| formula | space group | case | method | volume in LDA [Å³ per atom] | formation energy in LDA [eV per atom] |
|---|---|---|---|---|---|
| Os3CuAl6 intermetallic | P4/mmm | compare: mixture | DFT (LDA) | 13.25 | -0.478 |